Relaxed structures from a DFT study of an O vacancy near the interface of HfO2/SiO2 on Si(001)

They can include metastable forms and reference structures, such as a clean host or a free molecule. Learned potentials proposed many of the starting structures, and made any amorphous part.

A periodic cell (H4Hf33O129Si122), relaxed in r2SCAN:
288
Lattice="10.8885 0 0 0 10.8885 0 1.0762 -0.3654 37.9438" pbc="T T T"
O 2.86 2.747 0.119
Si 4.041 3.871 0.245
O 8.321 8.12 0.181
Si 9.461 9.279 0.246
Si 1.599 1.749 0.385
Si 2.006 7.06 0.366
Si 4.107 9.397 0.398
Si 7.509 1.811 0.537
Si 7.205 6.977 0.482
Si 9.184 3.59 0.58
Si 0.245 8.162 1.527
Si 2.83 0.066 1.589
Si 5.676 2.796 1.625
Si 8.482 0.034 1.69
Si 3.038 5.471 1.698
Si 5.636 8.205 1.724
Si 0.106 2.775 1.826
Si 8.315 5.393 1.782
Si 4.275 1.392 2.953
Si 1.566 4.169 3.047
Si 9.789 6.806 2.982
Si 1.534 9.546 2.98
Si 7.037 9.585 3.027
Si 6.929 4.112 3.14
Si 4.346 6.814 3.111
Si 9.786 1.308 3.17
Si 5.631 0.04 4.365
Si 8.352 2.717 4.423
Si 2.932 2.75 4.357
Si 0.22 5.5 4.423
Si 2.916 8.202 4.369
Si 8.407 8.179 4.353
Si 0.258 -0.038 4.474
Si 5.649 5.478 4.518
Si 4.288 9.555 5.748
Si 1.609 1.385 5.772
Si 6.984 1.374 5.767
Si 4.254 4.093 5.787
Si 9.737 4.103 5.76
Si 7.061 6.848 5.79
Si 1.572 6.857 5.768
Si 9.738 9.511 5.78
Si 2.953 0.03 7.146
Si 8.364 0.008 7.102
Si 0.217 2.74 7.12
Si 5.639 2.741 7.125
Si 2.913 5.484 7.123
Si 5.664 8.203 7.125
Si 8.396 5.462 7.15
Si 0.208 8.171 7.151
Si 4.317 1.391 8.514
Si 9.719 1.373 8.467
Si 1.564 4.127 8.482
Si 7.002 4.095 8.488
Si 4.297 6.821 8.483
Si 9.747 6.819 8.528
Si 1.573 9.54 8.49
Si 7.03 9.558 8.495
Si 11.059 -0.01 9.823
Si 8.35 2.719 9.845
Si 2.957 2.796 9.83
Si 5.695 0.036 9.862
Si 5.651 5.458 9.856
Si 11.1 5.455 9.879
Si 2.953 8.191 9.851
Si 8.37 8.188 9.872
Si 1.564 1.392 11.07
Si 9.685 4.096 11.193
Si 1.587 6.832 11.216
Si 6.992 6.827 11.221
Si 4.355 9.547 11.196
Si 7.029 1.37 11.283
Si 4.319 4.116 11.269
Si 9.708 9.548 11.264
Si 2.968 0.098 12.403
Si 11.063 2.667 12.432
Si 2.966 5.525 12.605
Si 8.342 5.473 12.578
Si 5.682 8.193 12.633
Si 11.111 8.185 12.58
Si 8.331 -0.028 12.696
Si 5.679 2.74 12.657
Si 1.53 4.052 13.713
Si 1.67 9.619 13.75
Si 4.28 1.324 13.936
Si 9.787 1.336 13.93
Si 9.736 6.827 13.939
Si 7.015 4.131 14.032
Si 4.255 6.928 14.052
Si 7.004 9.493 14.16
Si 2.624 2.529 15.072
Si 10.94 5.193 15.08
Si 0.559 0.195 15.17
Si 8.73 2.978 15.194
Si 3.279 8.783 15.227
Si 5.095 10.411 15.246
Si 5.851 5.775 15.318
Si 8.242 7.857 15.47
O 1.569 1.401 15.62
O 9.846 4.094 15.688
O 7.061 6.775 15.774
H 0.843 5.818 16.163
O 3.051 3.35 16.41
O 8.178 2.2 16.523
H 5.368 -0.044 16.648
O 11.197 10.257 16.571
O 5.114 5.419 16.729
O 2.488 8.661 16.694
O 8.908 8.11 16.962
Si 1.282 9.372 17.542
O 6.471 3.558 17.904
Si 7.858 2.729 18.018
Si 2.588 3.399 17.96
O 10.027 5.927 17.998
O 1.064 3.992 18.088
Si 5.311 4.661 18.133
Si 9.785 7.518 18.204
O 11.223 8.258 18.236
O 9.22 3.486 18.513
O 2.679 1.912 18.566
O 3.823 4.226 18.644
Si 10.497 4.51 18.655
O 1.962 10.274 18.702
O 7.452 1.513 18.978
O 5.945 5.585 19.305
Si 2.069 0.779 19.525
O 9.008 7.754 19.641
O 0.569 1.302 19.895
O 6.671 10.086 19.995
O 10.719 4.761 20.228
Si 7.539 0.559 20.264
O 9.135 0.269 20.448
Si 6.383 5.201 20.819
O 2.936 0.603 20.874
Si 10.396 1.05 21.062
O 7.827 4.546 21.096
Si 9.197 8.004 21.237
Hf 5.999 8.817 21.324
O 5.28 4.169 21.45
O 6.377 6.672 21.525
O 10.362 8.969 21.607
O 7.086 1.228 21.656
O 3.251 5.775 21.676
Hf 9.717 4.478 21.838
O 10.031 2.431 21.907
O 4.148 8.248 21.896
O 9.322 6.593 22.093
O 7.855 8.581 22.064
O 2.844 3.16 22.176
Si 3.883 4.381 22.202
O 1.549 7.715 22.165
O 11.058 0.299 22.34
Si 3.013 7.203 22.383
O 5.393 10.295 22.585
Hf 3.146 1.05 22.786
Hf 0.693 9.253 23.137
O 11.288 4.825 23.158
Hf 7.579 6.644 23.343
O 2.588 9.975 23.301
Hf 6.581 0.871 23.541
O 4.896 1.97 23.586
O 1.595 1.826 23.747
O 6.472 5.014 23.843
O 3.838 4.613 23.861
Hf 10.438 1.558 23.964
O 8.412 2.007 24.023
O 8.859 4.878 23.968
O 3.345 7.224 24.058
O 5.879 7.625 24.058
Hf 4.44 9.212 24.139
Hf 1.843 3.84 24.19
Hf 10.429 6.048 24.741
O 11.457 7.848 24.674
O 10.633 10.623 24.742
O 8.723 7.463 24.8
O 6.235 10.161 24.89
Hf 7.509 3.623 25.047
Hf 5.034 5.935 24.995
O 3.732 0.341 25.079
O 10.999 3.079 25.274
O 6.58 1.69 25.549
O 1.377 5.497 25.475
Hf 4.54 2.212 25.719
O 2.719 3.024 25.91
O 5.583 4.024 25.951
Hf 2.155 7.334 26.018
O 3.718 8.786 26.044
O 6.695 6.278 26.346
O 3.756 6.041 26.517
O 8.615 9.772 26.524
O 9.783 6.001 26.616
Hf 6.835 -0.245 26.754
O 1.46 0.784 26.845
Hf 8.304 7.593 26.795
Hf 10.531 10.435 26.801
O 1.286 9.135 26.884
Hf 3.022 10.483 26.925
O 7.971 3.756 26.961
O 9.928 1.463 27.067
Hf 0.944 2.722 27.182
O 4.702 0.917 27.367
O 6.504 8.824 27.563
Hf 6.493 4.939 27.907
O 9.969 7.951 28.033
O 1.935 6.922 28.073
O 7.287 1.126 28.184
O 10.39 3.92 28.209
O 2.248 3.808 28.322
Hf 8.882 2.494 28.409
O 4.904 3.686 28.486
Hf 3.365 5.495 28.504
O 8.026 6.146 28.574
Hf 9.965 5.859 28.761
O 5.216 6.409 28.857
O 2.78 9.75 28.891
O 10.629 10.348 28.884
Hf 0.833 8.528 28.996
Hf 5.608 1.876 29.177
O 0.955 1.872 29.343
Hf 5.766 8.343 29.399
O 7.232 3.385 29.491
O 5.439 10.511 29.668
O 3.767 1.535 29.904
O 11.072 6.945 30.118
Hf 2.382 2.99 30.212
O 9.315 1.904 30.287
O 2.86 5.155 30.377
O 7.377 8.17 30.372
Hf 3.637 10.394 30.543
Hf 10.924 0.506 30.6
O 9.548 4.665 30.736
O 4.41 8.492 30.895
O 0.907 9.368 30.904
Hf 7.925 3.272 31.425
O 1.983 0.875 31.587
O 1.071 3.664 31.674
Si 7.711 8.374 31.942
O 3.569 3.415 32.017
Si 10.595 4.493 31.952
O 7.059 4.957 32.06
Hf 11.168 7.855 32.148
O 9.171 7.814 32.205
O 9.866 0.13 32.275
Si 5.003 2.655 32.349
O 2.397 7.224 32.27
O 7.466 9.925 32.294
O 7.705 1.666 32.53
Hf 2.563 5.178 32.475
O 11.247 5.803 32.617
O 3.256 9.885 32.71
O 4.327 1.174 32.804
O 6.492 7.588 32.77
Si 8.379 0.243 32.891
O 4.703 5.96 32.947
Si 2.823 0.546 32.976
O 9.739 3.587 33.044
Hf 4.042 7.982 32.973
Si 6.352 5.937 33.104
O 5.442 3.373 33.813
O 11.178 8.726 33.927
O 1.962 0.823 34.28
O 2.42 5.214 34.431
O 8.226 0.097 34.513
O 7.172 5.828 34.509
Si 9.968 3.446 34.712
O 3.399 7.633 34.825
O 11.49 2.89 35.05
O 8.755 2.53 35.218
O 9.237 7.475 35.237
O 3.476 2.592 35.312
Si 5.104 2.842 35.32
O 9.631 4.924 35.258
Si 1.96 1.987 35.418
Si 2.422 6.468 35.447
Si 10.734 8.149 35.359
Si 7.777 1.265 35.536
O 6.171 1.594 35.491
Si 8.474 6.063 35.466
O 11.803 6.995 35.735
O 5.437 3.827 36.59
O 10.787 9.24 36.593
O 1.863 1.287 36.879
O 2.851 5.899 36.909
O 8.139 0.805 37.032
O 7.863 5.991 36.97
H 5.834 9.6 37.13
H 10.741 3.654 37.195
O 4.1 7.896 37.868

A periodic cell (H4Hf33O129Si122, charge +1, net moment 1 μB), relaxed in r2SCAN:
288
Lattice="10.8885 0 0 0 10.8885 0 1.0762 -0.3654 37.9438" pbc="T T T"
O 2.841 2.738 0.158
O 8.313 8.125 0.16
Si 9.451 9.287 0.258
Si 1.578 1.739 0.441
Si 4.002 3.876 0.382
Si 1.99 7.065 0.389
Si 4.089 9.4 0.417
Si 7.499 1.813 0.54
Si 7.196 6.985 0.474
Si 9.167 3.593 0.598
Si 0.226 8.164 1.543
Si 2.815 0.058 1.622
Si 8.462 0.035 1.7
Si 5.667 2.777 1.666
Si 5.623 8.203 1.728
Si 8.292 5.399 1.786
Si 2.991 5.489 1.765
Si 0.082 2.782 1.857
Si 4.258 1.382 2.986
Si 9.767 6.807 2.994
Si 1.516 9.541 3.004
Si 7.018 9.584 3.038
Si 1.53 4.17 3.093
Si 4.335 6.827 3.137
Si 9.762 1.307 3.188
Si 6.92 4.113 3.158
Si 5.617 0.032 4.387
Si 2.914 2.749 4.381
Si 8.338 2.719 4.443
Si 2.902 8.207 4.393
Si 8.389 8.181 4.365
Si 0.239 -0.037 4.489
Si 0.188 5.507 4.452
Si 5.635 5.477 4.532
Si 1.591 1.383 5.789
Si 6.968 1.375 5.781
Si 4.238 4.094 5.802
Si 9.716 4.103 5.783
Si 7.046 6.849 5.803
Si 1.555 6.859 5.784
Si 9.721 9.511 5.793
Si 4.272 9.556 5.771
Si 8.35 0.01 7.113
Si 0.202 2.741 7.134
Si 5.624 2.742 7.137
Si 2.898 5.485 7.135
Si 5.65 8.201 7.139
Si 2.937 0.032 7.163
Si 8.377 5.464 7.167
Si 11.082 8.175 7.163
Si 4.303 1.392 8.525
Si 9.705 1.373 8.477
Si 1.552 4.128 8.492
Si 6.984 4.095 8.499
Si 4.282 6.821 8.494
Si 9.733 6.822 8.537
Si 1.557 9.541 8.502
Si 7.017 9.559 8.503
Si 11.045 -0.008 9.832
Si 2.946 2.798 9.837
Si 5.684 0.036 9.868
Si 8.335 2.72 9.851
Si 5.637 5.459 9.865
Si 11.089 5.457 9.884
Si 2.94 8.193 9.859
Si 8.358 8.192 9.878
Si 1.554 1.393 11.072
Si 9.674 4.099 11.192
Si 1.575 6.833 11.221
Si 6.98 6.831 11.223
Si 4.345 9.547 11.2
Si 7.017 1.37 11.288
Si 4.306 4.116 11.275
Si 9.695 9.55 11.271
Si 2.96 0.1 12.402
Si 11.051 2.669 12.428
Si 2.955 5.526 12.607
Si 8.336 5.48 12.573
Si 5.672 8.194 12.636
Si 11.1 8.188 12.583
Si 8.319 -0.026 12.701
Si 5.668 2.74 12.658
Si 1.517 4.052 13.709
Si 1.663 9.621 13.747
Si 4.273 1.322 13.935
Si 9.781 1.339 13.926
Si 9.726 6.831 13.941
Si 7.011 4.135 14.019
Si 4.247 6.923 14.051
Si 6.992 9.496 14.164
Si 2.613 2.527 15.06
Si 10.933 5.196 15.076
Si 0.553 0.199 15.164
Si 8.726 2.989 15.176
Si 3.272 8.777 15.217
Si 5.082 10.41 15.249
Si 5.851 5.77 15.308
Si 8.229 7.859 15.468
O 1.562 1.403 15.629
O 9.839 4.099 15.694
O 7.05 6.776 15.78
H 0.836 5.82 16.16
O 3.051 3.362 16.391
O 8.157 2.213 16.502
O 11.184 10.25 16.561
H 5.35 -0.046 16.653
O 5.126 5.388 16.722
O 2.474 8.64 16.683
O 8.891 8.11 16.968
Si 1.27 9.357 17.519
Si 2.585 3.4 17.935
Si 7.857 2.713 18.003
O 6.455 3.521 17.956
O 10.015 5.92 17.995
O 1.059 3.984 18.076
Si 5.304 4.642 18.127
Si 9.777 7.512 18.193
O 11.214 8.252 18.234
O 2.682 1.907 18.53
O 9.214 3.475 18.512
O 3.811 4.223 18.642
Si 10.491 4.499 18.63
O 1.955 10.259 18.68
O 7.499 1.465 18.942
O 5.936 5.579 19.3
Si 2.067 0.772 19.474
O 9.011 7.74 19.646
O 0.575 1.305 19.867
O 6.701 10.055 19.976
Si 7.568 0.53 20.234
O 10.718 4.745 20.211
O 9.158 0.236 20.462
O 2.942 0.59 20.824
Si 6.376 5.174 20.802
Si 10.422 1.033 21.042
O 7.823 4.531 21.1
Si 9.197 7.982 21.236
Hf 6.008 8.781 21.28
O 5.278 4.136 21.435
O 6.365 6.64 21.526
O 7.1 1.217 21.617
O 10.343 8.959 21.64
O 3.254 5.752 21.68
Hf 9.718 4.458 21.807
O 10.044 2.407 21.903
O 4.161 8.227 21.923
O 2.819 3.146 22.145
O 9.332 6.571 22.095
O 7.843 8.544 22.058
Si 3.88 4.346 22.18
O 1.556 7.701 22.16
O 11.122 0.295 22.314
Si 3.016 7.179 22.381
O 5.411 10.264 22.543
Hf 3.127 1.028 22.721
O 11.287 4.811 23.145
Hf 0.706 9.243 23.129
Hf 7.577 6.607 23.323
O 2.607 9.963 23.29
Hf 6.581 0.853 23.483
O 4.88 1.938 23.512
O 1.619 1.813 23.758
O 6.474 4.973 23.837
Hf 10.456 1.55 23.937
O 3.849 4.554 23.853
O 8.421 1.979 24.019
O 8.863 4.853 23.971
O 3.347 7.186 24.056
O 5.885 7.582 24.065
Hf 4.461 9.184 24.103
Hf 1.835 3.828 24.171
Hf 10.439 6.038 24.71
O 11.468 7.842 24.674
O 10.651 10.617 24.724
O 8.73 7.434 24.782
O 6.28 10.125 24.827
Hf 7.523 3.598 25.034
Hf 5.034 5.902 24.978
O 3.778 0.312 25.072
O 11.004 3.061 25.269
O 6.554 1.667 25.505
O 1.382 5.486 25.461
Hf 4.522 2.23 25.611
O 2.712 3.032 25.914
O 5.592 4.003 25.946
Hf 2.168 7.318 26.005
O 3.733 8.769 26.025
O 6.712 6.257 26.341
O 3.769 6.022 26.512
O 8.674 9.728 26.468
O 9.801 5.983 26.6
Hf 6.922 10.592 26.662
O 1.475 0.776 26.812
Hf 8.337 7.556 26.768
Hf 10.576 10.424 26.779
O 1.314 9.128 26.877
Hf 3.038 10.476 26.887
O 7.959 3.728 26.971
O 9.957 1.446 27.067
Hf 0.973 2.718 27.177
O 4.626 1.019 27.345
O 6.542 8.813 27.513
Hf 6.497 4.951 27.895
O 9.997 7.936 28.024
O 7.315 1.073 28.116
O 1.945 6.915 28.07
O 10.405 3.897 28.207
O 2.261 3.807 28.349
Hf 8.882 2.471 28.364
O 4.907 3.712 28.483
Hf 3.384 5.492 28.498
O 8.065 6.091 28.581
Hf 10.013 5.857 28.74
O 5.233 6.428 28.838
O 2.775 9.788 28.884
O 10.643 10.351 28.878
Hf 5.584 1.822 28.995
Hf 0.85 8.534 28.993
O 1.075 1.832 29.358
Hf 5.777 8.361 29.353
O 7.194 3.286 29.536
O 5.413 10.504 29.554
O 3.943 1.592 30.111
O 11.103 6.959 30.12
O 9.403 1.958 30.247
Hf 2.449 3.001 30.244
O 7.398 8.191 30.315
O 2.93 5.149 30.391
Hf 3.645 10.393 30.534
Hf 10.957 0.516 30.593
O 9.605 4.701 30.748
O 4.45 8.531 30.887
O 0.935 9.4 30.908
Hf 8.064 3.317 31.373
O 2.027 0.895 31.63
O 1.117 3.7 31.666
Si 7.723 8.391 31.888
Si 10.649 4.522 31.97
O 7.009 4.88 32.046
O 3.582 3.465 32.098
O 9.804 0.205 32.235
O 9.191 7.86 32.16
Hf 11.185 7.894 32.156
O 7.43 9.936 32.243
O 2.427 7.285 32.269
O 7.577 1.687 32.352
Hf 2.575 5.255 32.482
O 11.28 5.839 32.632
Si 4.889 2.725 32.677
O 6.524 7.574 32.708
O 3.325 9.921 32.714
Si 8.3 0.293 32.82
O 4.72 5.985 32.933
Si 2.822 0.546 33.039
O 4.314 1.238 33.043
O 9.775 3.594 33.031
Hf 4.091 8.008 32.988
Si 6.371 5.933 33.078
O 11.18 8.777 33.919
O 5.404 3.502 34.016
O 1.945 0.81 34.332
O 8.11 0.199 34.436
O 2.453 5.241 34.43
O 7.217 5.846 34.462
Si 9.968 3.461 34.723
O 3.44 7.647 34.821
O 11.472 2.879 35.069
O 8.707 2.582 35.175
O 9.658 4.952 35.236
O 9.26 7.499 35.209
O 3.435 2.619 35.395
Si 10.749 8.185 35.358
Si 7.742 1.318 35.545
Si 1.931 1.974 35.481
Si 5.054 2.895 35.506
Si 8.497 6.09 35.454
Si 2.449 6.491 35.458
O 6.135 1.656 35.585
O 11.83 7.033 35.696
O 10.792 9.257 36.599
O 5.4 3.891 36.734
O 1.836 1.269 36.93
O 2.847 5.913 36.917
O 7.87 6.01 36.943
O 8.179 0.823 37.003
H 5.806 9.61 37.145
H 10.713 3.646 37.203
O 4.085 7.897 37.88

A periodic cell (H4Hf33O129Si122, charge +1, net moment 1 μB), relaxed in r2SCAN:
288
Lattice="10.8885 0 0 0 10.8885 0 1.0762 -0.3654 37.9438" pbc="T T T"
O 2.827 2.871 0.143
O 8.339 8.15 0.167
Si 9.471 9.319 0.251
Si 1.592 1.816 0.354
Si 2.044 7.092 0.368
Si 4.136 9.436 0.418
Si 7.652 1.868 0.547
Si 4.113 3.856 0.486
Si 7.205 7.027 0.49
Si 9.241 3.686 0.63
Si 0.269 8.189 1.52
Si 2.838 0.114 1.571
Si 8.524 0.06 1.728
Si 5.744 2.718 1.712
Si 3.06 5.527 1.758
Si 8.312 5.45 1.809
Si 5.657 8.249 1.755
Si 0.14 2.814 1.851
Si 4.298 1.361 3.004
Si 9.813 6.841 2.994
Si 1.56 9.578 2.974
Si 1.599 4.192 3.083
Si 7.068 9.613 3.058
Si 9.832 1.335 3.197
Si 6.974 4.116 3.171
Si 4.381 6.857 3.152
Si 5.654 0.031 4.413
Si 2.97 2.766 4.381
Si 0.238 5.522 4.439
Si 2.938 8.239 4.387
Si 8.44 8.205 4.375
Si 0.298 -0.019 4.491
Si 8.398 2.736 4.455
Si 5.678 5.487 4.535
Si 1.645 1.4 5.793
Si 7.011 1.394 5.784
Si 4.283 4.11 5.809
Si 9.771 4.122 5.788
Si 1.594 6.882 5.776
Si 7.092 6.861 5.802
Si 9.769 9.536 5.797
Si 4.311 9.56 5.789
Si 8.39 0.027 7.116
Si 0.249 2.754 7.138
Si 5.667 2.758 7.143
Si 2.935 5.503 7.131
Si 5.691 8.203 7.146
Si 2.981 0.046 7.172
Si 8.422 5.477 7.169
Si 0.233 8.19 7.164
Si 4.346 1.406 8.53
Si 9.745 1.387 8.48
Si 1.593 4.143 8.493
Si 7.027 4.109 8.503
Si 4.32 6.828 8.501
Si 9.773 6.836 8.539
Si 1.597 9.554 8.506
Si 7.057 9.57 8.503
Si 11.08 0.001 9.836
Si 2.983 2.81 9.839
Si 5.722 0.044 9.87
Si 8.372 2.731 9.855
Si 5.673 5.466 9.871
Si 11.125 5.467 9.884
Si 2.976 8.202 9.863
Si 8.394 8.202 9.88
Si 1.589 1.404 11.073
Si 9.708 4.11 11.193
Si 1.608 6.841 11.223
Si 7.014 6.842 11.226
Si 4.38 9.556 11.202
Si 7.052 1.377 11.29
Si 4.341 4.123 11.28
Si 9.728 9.558 11.274
Si 2.994 0.109 12.403
Si 11.08 2.677 12.427
Si 2.984 5.53 12.61
Si 8.368 5.489 12.575
Si 5.702 8.199 12.639
Si 11.129 8.191 12.586
Si 8.348 -0.021 12.703
Si 5.699 2.743 12.662
Si 1.542 4.058 13.711
Si 1.695 9.626 13.741
Si 4.301 1.329 13.943
Si 9.808 1.345 13.924
Si 9.754 6.837 13.949
Si 7.041 4.141 14.017
Si 4.275 6.927 14.052
Si 7.017 9.502 14.168
Si 2.632 2.529 15.061
Si 10.957 5.197 15.084
Si 0.577 0.198 15.156
Si 8.75 2.991 15.178
Si 3.295 8.778 15.217
Si 5.874 5.769 15.309
Si 5.106 10.413 15.255
Si 8.247 7.862 15.471
O 1.586 1.399 15.628
O 9.864 4.098 15.7
O 7.069 6.777 15.783
H 0.859 5.818 16.171
O 3.051 3.37 16.393
O 8.169 2.211 16.496
O 11.196 10.24 16.546
H 5.375 -0.047 16.659
O 5.149 5.373 16.718
O 2.486 8.63 16.676
O 8.901 8.114 16.974
Si 1.278 9.347 17.507
Si 2.581 3.401 17.935
Si 7.857 2.697 18
O 6.444 3.486 17.959
O 10.017 5.917 17.998
O 1.054 3.981 18.083
Si 5.307 4.623 18.123
Si 9.785 7.509 18.197
O 11.224 8.246 18.231
O 2.679 1.906 18.524
O 9.204 3.474 18.513
O 3.809 4.223 18.64
Si 10.484 4.494 18.634
O 1.961 10.255 18.664
O 7.518 1.438 18.934
O 5.941 5.552 19.299
Si 2.061 0.766 19.46
O 9.02 7.736 19.65
O 0.563 1.293 19.847
O 6.697 10.036 19.976
Si 7.566 0.51 20.233
O 10.701 4.735 20.217
O 9.154 0.216 20.481
O 2.934 0.576 20.808
Si 6.351 5.148 20.809
Si 10.427 1.017 21.037
O 7.797 4.507 21.12
Si 9.179 7.967 21.244
Hf 5.983 8.761 21.273
O 5.243 4.114 21.433
O 6.334 6.616 21.527
O 7.081 1.205 21.608
O 3.224 5.729 21.688
O 10.307 8.956 21.672
Hf 9.698 4.441 21.811
O 10.037 2.387 21.903
O 4.138 8.203 21.929
O 2.777 3.122 22.134
O 9.314 6.552 22.096
O 7.814 8.516 22.054
Si 3.842 4.317 22.179
O 1.532 7.685 22.161
O 11.162 0.292 22.297
Si 2.991 7.158 22.385
O 5.392 10.241 22.533
Hf 3.088 1.01 22.707
Hf 0.691 9.228 23.136
O 11.26 4.789 23.157
Hf 7.547 6.581 23.318
O 2.595 9.944 23.296
Hf 6.549 0.838 23.469
O 4.84 1.911 23.498
O 1.609 1.798 23.787
O 6.445 4.947 23.834
Hf 10.439 1.544 23.928
O 3.817 4.516 23.856
O 8.395 1.96 24.02
O 8.834 4.832 23.968
O 3.32 7.158 24.062
O 5.859 7.556 24.065
Hf 4.444 9.166 24.106
Hf 1.802 3.81 24.198
Hf 10.409 6.023 24.712
O 11.448 7.823 24.681
O 10.613 10.6 24.692
O 8.701 7.411 24.776
O 6.274 10.101 24.807
Hf 7.496 3.578 25.034
Hf 5.002 5.876 24.974
O 3.778 0.278 25.083
O 10.973 3.03 25.282
O 6.515 1.644 25.501
O 1.346 5.467 25.478
Hf 4.481 2.215 25.602
O 2.68 3.027 25.947
O 5.565 3.978 25.936
Hf 2.156 7.288 26.013
O 3.717 8.742 26.031
O 6.671 6.238 26.332
O 3.75 5.977 26.525
O 8.665 9.691 26.452
O 9.745 5.941 26.591
Hf 6.927 10.568 26.636
Hf 10.565 10.403 26.746
O 1.444 0.746 26.772
Hf 8.303 7.528 26.761
O 1.293 9.093 26.874
Hf 3.011 10.453 26.89
O 7.913 3.711 26.981
O 9.92 1.413 27.085
Hf 0.955 2.688 27.215
O 4.534 1.042 27.358
O 6.515 8.803 27.495
Hf 6.445 4.939 27.883
O 9.963 7.881 28.018
O 7.265 1.044 28.104
O 1.953 6.898 28.087
O 10.366 3.862 28.203
Hf 8.829 2.447 28.359
O 2.217 3.791 28.408
O 4.866 3.7 28.468
Hf 3.364 5.451 28.525
O 8.005 6.081 28.576
Hf 9.952 5.815 28.736
O 10.611 10.303 28.823
O 5.203 6.424 28.851
O 2.729 9.799 28.898
Hf 5.528 1.788 28.985
Hf 11.701 8.483 28.975
O 1.102 1.789 29.325
Hf 5.748 8.367 29.338
O 5.355 10.495 29.522
O 7.119 3.215 29.562
O 11.069 6.893 30.103
O 3.969 1.594 30.239
O 9.394 1.95 30.229
Hf 2.433 2.957 30.312
O 7.377 8.269 30.299
O 2.994 5.048 30.442
Hf 10.906 0.472 30.515
Hf 3.6 10.394 30.549
O 9.484 4.701 30.701
O 4.439 8.546 30.891
O 11.746 9.347 30.869
Hf 7.996 3.246 31.392
O 1.871 0.841 31.632
O 1.002 3.705 31.605
Si 10.537 4.53 31.91
Si 7.655 8.336 31.893
O 9.724 0.047 32.077
O 6.886 4.723 32.133
Hf 11.106 7.875 32.133
O 2.364 7.254 32.198
O 9.117 7.782 32.153
O 7.522 1.578 32.295
O 3.459 3.435 32.309
O 7.338 9.836 32.4
Hf 2.439 5.247 32.475
O 11.17 5.822 32.612
O 6.441 7.46 32.613
O 3.13 9.807 32.649
Si 8.286 0.214 32.779
Hf 4.032 7.948 32.946
O 9.639 3.608 32.964
O 4.628 5.928 33.007
Si 2.492 0.338 33.089
Si 6.274 5.853 33.095
O 3.905 1.122 33.312
Si 3.845 2.7 33.683
O 11.13 8.737 33.903
O 1.503 0.527 34.335
O 5.228 3.244 34.319
O 8.427 0.194 34.401
O 2.317 5.372 34.406
O 7.12 5.876 34.485
Si 9.689 3.489 34.655
O 2.627 2.825 34.754
O 3.357 7.734 34.796
O 8.348 2.721 35.041
O 10.978 2.631 35.102
O 9.552 4.987 35.194
O 9.192 7.538 35.217
Si 1.497 1.834 35.339
Si 10.686 8.217 35.368
Si 7.956 1.225 35.542
Si 8.409 6.138 35.459
Si 2.388 6.581 35.464
O 6.359 1.272 35.74
Si 5.345 2.544 35.826
O 11.773 7.096 35.787
O 10.738 9.321 36.585
O 1.853 1.346 36.836
O 8.643 0.901 36.946
O 5.789 3.699 36.892
O 2.875 5.972 36.884
O 7.835 6.066 36.966
H 10.775 3.735 37.228
H 5.886 9.624 37.155
O 4.147 7.921 37.873
